Calculated properties

With rev-vdW-DF2, we obtain for the band of the bend of CH bonded to two C and Ir (mixed with the C-C stretch of CH2 bonded to two C; the 5th highest in wavenumber of 8 such; 2 modes per cell) at the reacting site after the step O-H* + Ir(EtCp)(cod) → O-Ir(cod)* + EtCpH (cod = 1,5-cyclooctadiene) on Q³ α-cristobalite SiO2(101) surface (4.9 SiOH nm⁻²) (computational cell 1.6 nm² in area) (remark: not checked against measurements; the product may have lower forms) an infrared intensity (per cell, field normal to the surface) of 3.9 km/mol.